Computed values

| Crystal | Symmetry | System | Theory | n(0) (IPA) | Long-wavelength birefringence in the independent-particle approximation | observed |
|---|---|---|---|---|---|---|
| Cs2Ti5O11 | C2/m, #12 | gap: own, wavelength: 589, thickness: 500 | r2SCAN with independent particles and r2SCANh's gap, at long wavelengths | 2.02 | 0.107 | - |
| bixbyite Sc2O3 | - | gap: HSE06, wavelength: 589, thickness: 500 | r2SCAN with independent particles and HSE06's gap, at long wavelengths | 1.977 | 0.000 | refractive index 1.9943 (cubic, at 589 nm) |
| Ni2InSbO6 | R3, #146 | gap: HSE06, wavelength: 589, thickness: 500 | r2SCAN+U with independent particles and HSE06's gap, at long wavelengths | 2.034 | 0.026 | - |
| warwickite-type MgGaO(BO3) | - | gap: HSE06, wavelength: 589, thickness: 500 | r2SCAN with independent particles and HSE06's gap, at long wavelengths | 1.73 | 0.043 | - |
| chalcopyrite BeSnAs2 | I-42d | gap: own, wavelength: 2000, thickness: 500 | r2SCAN with independent particles and r2SCANh's gap, at long wavelengths | 3.255 | 0.141 | - |
| MgMnTe2 | P-4m2 | gap: HSE06, wavelength: 589, thickness: 200 | r2SCAN with independent particles and HSE06's gap, at long wavelengths | 2.35 | 0.026 | - |
| LuZn3As3 | P63/mmc, #194 | gap: HSE06, wavelength: 589, thickness: 500 | r2SCAN with independent particles and HSE06's gap, at long wavelengths | 3.49 | 0.010 | - |
| scheelite SrWO4 | I41/a | gap: HSE06, wavelength: 589, thickness: 500 | r2SCAN with independent particles and HSE06's gap, at long wavelengths | 1.91 | 0.030 | refractive index 1.8765 (scheelite, single crystal, at 808 nm, in the basal plane, minimum deviation prism) |
| Na2Ti3O7 | P21/m, #11 | gap: own, wavelength: 546, thickness: 500 | r2SCAN with independent particles and r2SCANh's gap, at long wavelengths | 2.04 | 0.075 | - |
| CuMnO2 | C2/m, #12 | gap: HSE06, wavelength: 589, thickness: 50 | r2SCAN+U with independent particles and HSE06's gap, at long wavelengths | 2.40 | 0.419 | - |
| AsSe2 | C2, #5 | gap: own, wavelength: 589, thickness: 500 | r2SCAN with independent particles and r2SCANh's gap, at long wavelengths | 2.785 | 0.476 | - |